[GGA-PBEsol] Au2GeSb(11-20) surface [#166], 4.0 Å thin film: surface energy = 0.72 J/m2
[GGA-PBEsol] ZrMnIn3 [P2/m] (remark: not the ground state): formation energy = -0.04 eV/atom